Simulation summary

perfect crystal of fcc Cu, minimal cell that admits no slip, under tension along the (114) plane normal at 0 K, no transverse strain or shear, positive stress means tension / DFT (r2SCAN) / normal stress σ at a strain of 0% 0.0 GPa / normal stress σ at a strain of 3% 5.8 GPa / normal stress σ at a strain of 6% 10.4 GPa / normal stress σ at a strain of 9% 14.2 GPa / normal stress σ at a strain of 12% 17.2 GPa / normal stress σ at a strain of 15% 19.6 GPa